Calculated properties

## ordered Ge₀.₅Si₀.₅O₂ in C222₁, (110) slab, film thickness 10.0 Å
DFT-PBE results
electron affinity: 4.46 eV

## ordered Mg₀.₆Zn₀.₄O in Immm, (010) slab, film thickness 8.6 Å
HSE06@PBE results
electron affinity: 2.53 eV

## CdO in F-43m, (110) surface, 3.6 Å film
DFT-r2SCAN results
electron affinity: 4.60 eV

## Al2PSb in R3m, (11-20) surface, 4.1 Å film
PBE0@PBE results
electron affinity: 3.06 eV

## arsenic nitride in Cmc2₁, sheet, number of layers: 3
RPBE results
electron affinity: 3.31 eV

## thallium(I) oxide in R-3m, sheet, 1-layer slab
PBE+D3(BJ) results
electron affinity: 3.79 eV

## Ge₂N₂O in Cmc2₁, (110) slab, film thickness 4.9 Å
vdW-DF-cx results
electron affinity: 4.64 eV

## BiSb5Se3Te6 in Cm, sheet, 2 layers
PBE+D3(BJ) results
electron affinity: 4.40 eV

## lanthanum aluminate in I4/mcm, (100) slab, film thickness 8.1 Å
PW91 results
electron affinity: 2.34 eV

## HfSn2S6 in R-3, sheet, 2 layers
PBE+D3(BJ) results
electron affinity: 5.83 eV

## GeSSe in P3m1, sheet, number of layers: 4
TPSS results
remark: doubtful
electron affinity: 5.98 eV

## WMoS3Se, sheet
DFT (LDA) results
remark: doubtful
electron affinity: 4.44 eV